Calculated properties

At the DFT (PBEsol) level, Zr4N(110) surface (#64) (t_film = 11.1 Å) shows a surface energy of 2.34 J/m^2.
At the DFT (PBEsol) level, PdAuIn2(110) surface (#225) (t_film = 9.4 Å) shows a surface energy of 0.67 J/m^2.
According to DFT-LDA, the (001) surface of Zn2NI (Pnma) (11.8 Å film) (remark: doubtful: it includes the strain energy of another functional's geometry) has a surface energy of 0.82 J/m^2.
According to DFT (PBEsol), the (311) surface of Mn3Pt (Pm-3m) (5.4 Å film) (remark: doubtful) has a surface energy of 2.77 J/m^2.
At the hybrid DFT (HSE06) level, Hf2RuPdBi2(010) surface (#122) (t_film = 4.5 Å) (remark: doubtful: it includes the strain energy of another functional's geometry) shows a surface energy of 1.28 J/m^2.
According to DFT (PBEsol), Pt2GeSi(100) surface (#51) (t_film = 4.9 Å) has a surface energy of 0.80 J/m^2.
According to DFT-LDA, IrPTe(010) surface (#31) (t_film = 9.8 Å) (remark: doubtful: it includes the strain energy of another functional's geometry) has a surface energy of 1.65 J/m^2.
According to DFT (PBEsol), V5Pt4Ni(101) surface (#123) (t_film = 5.3 Å) has a surface energy of 2.66 J/m^2.
At the DFT (PBEsol) level, WRh3(10-10) surface (#194) (t_film = 14.1 Å) shows a surface energy of 2.82 J/m^2.
At the DFT (PBEsol) level, the (001) surface of Ta5Mo2 (C2/m) (21.5 Å film) shows a surface energy of 3.20 J/m^2.
According to rMS-RPBEl, K2Na2ThO4(001) surface (#12) (t_film = 21.3 Å) (remark: doubtful: it includes the strain energy of another functional's geometry) has a surface energy of 0.23 J/m^2.
At the DFT (r2SCAN) level, LaPbO2Cl(001) surface (#11) (t_film = 15.8 Å) shows a surface energy of 0.42 J/m^2.
According to DFT-LDA, Cd4SSe3(010) surface (#12) (t_film = 9.8 Å) (remark: doubtful: it includes the strain energy of another functional's geometry) has a surface energy of 0.81 J/m^2.
According to MACE-MPA-0 (machine-learned potential), the (110) surface of In2GaAs3 (C2221) (5.7 Å film) has a surface energy of 0.53 J/m^2.
At the PET-OMat-S (machine-learned potential) level, Mn2Fe3(100) surface (#12) (t_film = 17.2 Å) shows a surface energy of 2.67 J/m^2.
At the hybrid DFT (HSE06) level, the (110) surface of Ba2Sr8Mg (C2/m) (12.1 Å film) (remark: doubtful: it includes the strain energy of another functional's geometry) shows a surface energy of 0.35 J/m^2.
At the DFT (r2SCAN) level, the (111) surface of Nb2Ru6B (Fm-3m) (13.6 Å film) shows a surface energy of 2.85 J/m^2.
At the r²SCAN+SOC level, the (110) surface of Ta3Mo2 (I4/mmm) (4.5 Å film) (remark: doubtful: it includes the strain energy of another functional's geometry) shows a surface energy of 2.83 J/m^2.
According to DFT (PBEsol), TaMo2C(11-20) surface (#194) (t_film = 4.5 Å) has a surface energy of 3.06 J/m^2.
According to hybrid DFT (HSE06), Hf5C4N(110) surface (#12) (t_film = 12.3 Å) (remark: doubtful: it includes the strain energy of another functional's geometry) has a surface energy of 3.83 J/m^2.
According to hybrid DFT (HSE06), the (010) surface of CaMg3Zn (P21/m) (8.5 Å film) (remark: doubtful: it includes the strain energy of another functional's geometry) has a surface energy of 0.72 J/m^2.
At the hybrid DFT (HSE06) level, CsGaSe2(100) surface (#15) (t_film = 10.5 Å) shows a surface energy of 0.17 J/m^2.
According to r²SCAN+D4, the (100) surface of Ga2AlP3 (C2) (17.3 Å film) (remark: doubtful: it includes the strain energy of another functional's geometry) has a surface energy of 1.14 J/m^2.
At the BEEF-vdW level, the (100) surface of Sc3SiN (P4/mbm) (6.0 Å film) (remark: doubtful: it includes the strain energy of another functional's geometry) shows a surface energy of 1.38 J/m^2.
According to r²SCAN+rVV10, Al5P4Sb(100) surface (#82) (t_film = 13.3 Å) (remark: doubtful: it includes the strain energy of another functional's geometry) has a surface energy of 1.59 J/m^2.
According to PET-MAD-S 1.6 (machine-learned potential), the (10-11) surface of Li2SrAg2P2 (R-3m) (3.7 Å film) has a surface energy of 1.01 J/m^2.
At the hybrid DFT (HSE06) level, VW3Cr4(110) surface (#123) (t_film = 10.5 Å) (remark: doubtful: it includes the strain energy of another functional's geometry) shows a surface energy of 3.73 J/m^2.
At the vdW-DF-C09 level, YPt2Cu2(100) surface (#139) (t_film = 3.7 Å) (remark: doubtful: it includes the strain energy of another functional's geometry) shows a surface energy of 1.91 J/m^2.
At the hybrid DFT (HSE06) level, Sr8MgIn2(010) surface (#71) (t_film = 9.6 Å) (remark: doubtful: it includes the strain energy of another functional's geometry) shows a surface energy of 0.40 J/m^2.
At the vdW-DF2 level, TiCoNi4Al4(010) surface (#8) (t_film = 8.1 Å) (remark: doubtful: it includes the strain energy of another functional's geometry) shows a surface energy of 1.33 J/m^2.
At the HSEsol level, In2AlNAs2(11-20) surface (#156) (t_film = 3.9 Å) (remark: doubtful: it includes the strain energy of another functional's geometry) shows a surface energy of 0.45 J/m^2.
At the r²SCAN+rVV10 level, α-RuP4(010) surface (#14) (t_film = 9.3 Å) (remark: doubtful: it includes the strain energy of another functional's geometry) shows a surface energy of 2.15 J/m^2.